{"compound": "RbAlPH", "space_group": "P63mc", "system": "+3% biaxial strain in the (0001) plane", "method": "HSE06 hybrid DFT", "softest optical mode frequency at q = 0 (negative if unstable) [cm⁻¹]": 60.37}